DFT results

Cu6SnWSe8 [F-43m], (110) surface, ending in half a plane of Cu4Se4 over Cu2SnWSe4, from the bulk band edges
functional: DFT-HSE06
E_vac − E_CBM: 4.37 eV

columbite-type SnO2, interstitial H (H_{i})
functional: r2SCAN with HSE06 band edges
trap level E_t − E_v (+1/0): 3.11 eV
trap depth E_c − E_t (+1/0): 0.02 eV

BaMg5As4 [P-3m1], interstitial Mg, in the growth that favours it most
functional: r2SCAN with HSE06 band edges
remark: further charges may be stable
defect formation energy at the valence band maximum (q = +2): -0.85 eV
defect formation energy at the valence band maximum (q = +1): 0.47 eV
defect formation energy at the valence band maximum (q = 0): 1.83 eV

Mg5CdS6 [C2/m], interstitial H (H_{i})
functional: DFT-HSE06
trap level E_t − E_v (+1/−1): 2.53 eV
trap depth E_c − E_t (+1/−1): 0.53 eV

EuB6 (110) surface [Pm-3m], EuB2 termination above 2 B
functional: DFT-r2SCAN
work function φ: 3.01 eV
experiment: EuB6 (Pm-3m): work function 4.89 eV (298 K)

pyrite-type SiAs2 [Pa-3], (100) surface, ending in As over Si
functional: DFT-r2SCAN
E_surf: 0.37 J/m^2

Ba4SrCa8 (11-20) surface [R-3m], Ba4SrCa8 termination above Ba4SrCa8
functional: DFT-r2SCAN
mean in-plane tensile surface stress: 0.0 N/m

YSi3N5 [P212121], N vacancy (VN), on the 4a site, fractional coordinates 0.18, 0.7, 0.7
functional: r2SCAN with HSE06 band edges
remark: further charges may be stable
no. of unpaired electrons for defect charge +3: 0.00
no. of unpaired electrons for defect charge +1: 0.00
no. of unpaired electrons for defect charge -1: 0.00
no. of unpaired electrons for defect charge -2: 1
no. of unpaired electrons for defect charge -3: 0.00